| Crystal | Symmetry | Method | Electronic density of states at the Fermi level N(E<sub>F</sub>) [per eV per atom] |
|---|---|---|---|
| Sr2Rh4InAs3 | P-4m2 | DFT (r2SCAN) | 0.44 |
| Co<sub>7</sub>Ir | Fm-3m | DFT (r2SCAN) | 0.68 |
| Tl-2212 (TBCCO-2212) | - | r2SCAN+U | 0.069 |
| Co<sub>2</sub>AuGe<sub>4</sub> | R-3m | DFT (r2SCAN) | 0.42 |
| Pd<sub>8</sub>Zn<sub>2</sub>Bi | C2/m | DFT (r2SCAN) | 0.34 |
| CaY<sub>3</sub>Ir<sub>8</sub> | R3m | DFT (r2SCAN) | 0.74 |
| LaRh<sub>4</sub>As<sub>3</sub> | P4/mmm | DFT (r2SCAN) | 0.46 |
| Ca<sub>2</sub>TiIr<sub>3</sub> | P6<sub>3</sub>/mmc | DFT (r2SCAN) | 0.78 |